DFT results

| Compound | Symmetry | System | Functional | Remark | Result |
|---|---|---|---|---|---|
| TiLi2F6 | P-31m, #162 | - | DFT (PBEsol) | - | GH 40.92 GPa; Young's modulus E in the Hill approximation 101.1 GPa; elastic constant C11 107.4 GPa; elastic constant C12 31.52 GPa; elastic constant C13 42.50 GPa; elastic constant C33 131.2 GPa |
| Sc2Sr2O5 | C2/m, #12 | - | DFT (PBEsol) | - | wavenumber of the lowest-lying optical phonon at the Brillouin zone centre (negative if imaginary) 100.6 1/cm |
| Cd3Zn2S5 | C2 | (100) surface, 4.5 Å film | PET-OMat-S+D3(BJ) (machine-learned potential) | - | surface energy σ 0.83 J m⁻² |
| Ag2SiSe3 | P21/c | Sb substituting for Se (4-fold site), 1 in 12 | HSE06 hybrid DFT | - | theoretical widest DOS gap near the Fermi level EF 0.962 eV; theoretical E_LUMO − E_HOMO 0.962 eV; total spin moment per cell 1 μB; highest spin moment of any atom 0.460 μB |
| Zn2CuY3Mg3 | P-62m, #189 | - | DFT (PBEsol) | - | elastic constant C33 76.11 GPa; elastic constant C44 50.54 GPa; ν (Hill average) 0.291; speed of sound (longitudinal, polycrystalline) 4.708 km/s; transverse sound velocity vt of the polycrystalline aggregate 2.558 km/s; elastic Debye temperature θD 305.1 K |
| beta-W-type InNb3 | - | lithium replacing indium, 1 in 8 | HSE06 hybrid DFT | - | density of states N(E) averaged over approximately EF ± 0.4 eV 1.000 states/eV per atom |
| Ga3AlHg2Se4 | Cm, #8 | - | DFT-LDA | - | atomic volume 25.2 Å³ per atom |
| CoPtO2 | R-3m, #166 | antimony replacing cobalt, 1 in 7 | vdW-DF3-opt2 | - | density of states N(E) averaged over approximately EF ± 0.4 eV 0.470 states/eV per atom |
| ordered Ta0.5Nb0.5Zn3 | P4/mmm, #123 | - | DFT (PBEsol) | - | density of states N(E) averaged over approximately EF ± 0.4 eV 0.343 states/eV per atom |
| Al2In2PSb3 (010) | Cm, #8 | 8.7 Å film | DFT (PBEsol) | - | theoretical minimum direct band gap 1.202 eV |
| Ag4CaP2 | Cmmm, #65 | - | DFT-LDA | - | density of states N(E) averaged over approximately EF ± 0.4 eV 0.247 states/eV per atom |
| Al2Ga3Y (10-10) | P-3m1, #164 | 3.9 Å film | r2SCAN+SOC | doubtful | density of states N(E) averaged over approximately EF ± 0.2 eV 0.349 states/eV per atom |
| UBi2O6 | P-3m1 | Sb substituting for Bi, 1 in 8 | SevenNet-l3i5 (machine-learned potential) | - | substitution energy E_sub 0.11 eV |
| MAX-phase GaTa2C | - | - | optB88-vdW | - | density of states N(E) averaged over approximately EF ± 0.4 eV 0.369 states/eV per atom |
| VZnLa2O6 (11-20) | R-3, #148 | 5.6 Å film | PBEsol+SOC | - | magnetic moment per atom 0.10 μB per atom |
| Hf2ZrTiN4 | P3m1 | (11-20) surface, 6.2 Å film | SOGGA | doubtful: it includes the strain energy of another functional's geometry | surface energy σ 2.82 J m⁻² |